Simulation summary

Task: estimate the DFT-PBEsol result for Pt5 Sn2 in P4/mmm.
Answer: bulk modulus 199 GPa

Task: estimate the DFT-r2SCAN result for Nb5 Ta4 in P-3m1.
Answer: bulk modulus 189 GPa

Q: What does DFT-r2SCAN give for Fe1 Pd1 S2 in P-6m2 (in the unit cell of VPdS2)?
A: The bulk modulus is 91 GPa.

Q: What does r²SCAN+D3(BJ) give for C42H24N16O2 in P-1?
A: The bulk modulus is 15 GPa.

Task: estimate the PET-MAD-S 1.6 (machine-learned potential) result for As1 Ca1 Cu1 in I41md.
Answer: bulk modulus 63 GPa

Task: estimate the MACE-MPA-0 (machine-learned potential) result for Ge2 O6 Sn1 Zr1 in Pm.
Answer: bulk modulus 99 GPa

Task: estimate the EAM (force field) result for Fe5 Pd4 Pt1 in Cmmm.
Answer: bulk modulus 177 GPa

Task: estimate the PET-OMat-S (machine-learned potential) result for Se7 Si5 in C2/m (remark: doubtful: it relaxed to a cell whose proportions differ from the given one's by over 8%).
Answer: bulk modulus 21 GPa

Task: estimate the DFT-r2SCAN result for In1 O7 Ru2 Y1 in Imma (remark: not the ground state).
Answer: bulk modulus 209 GPa

Task: estimate the PET-OMat-S (machine-learned potential) result for Fe1 Ni9 Zn2 in P4/mmm.
Answer: bulk modulus 177 GPa

Q: What does PET-OMat-S (machine-learned potential) give for Ga4 S2 Se3 in C2/m?
A: The bulk modulus is 27 GPa.

Task: estimate the DFT-PBEsol result for Li1 Nb1 Ru2 in Fm-3m.
Answer: bulk modulus 200 GPa

Q: What does SevenNet-0 (machine-learned potential) give for Ag1 Os1 Sc2 in P4/mmm?
A: The bulk modulus is 104 GPa.

Task: estimate the SevenNet-l3i5 (machine-learned potential) result for Ir2 Nb5 Ti1 in P-4m2.
Answer: bulk modulus 217 GPa

Task: estimate the BEEF-vdW result for Nb7Ni in Im-3m.
Answer: bulk modulus 170 GPa

Task: estimate the MACE-MPA-0 (machine-learned potential) result for Nb7 Si1 in I4/mmm.
Answer: bulk modulus 191 GPa